The (0001) surface plane of Eu3As2S8 (R-3c) (outermost layer As, subsurface 3 S) was studied in r²SCAN+rVV10, where its site-projected magnetic moment of the outermost Eu atoms equals 6.60 Bohr magnetons.

The V_Bi defect in rhombohedral BiAlO3 (R3c) (in the growth regime where the defect forms most readily) was studied in r²SCAN with HSE06 band edges, where its formation energy at the VBM for charge state +1 equals 5.01 eV, its formation energy at the VBM for charge state -1 equals 6.53 eV, its formation energy at the VBM for charge state -2 equals 6.84 eV and its formation energy at the VBM for charge state -3 equals 7.56 eV.